Tl(0001) on SrMoO4(001) (scheelite structure) / r²SCAN+rVV10 with HSE06 band edges / φBn 0.70 eV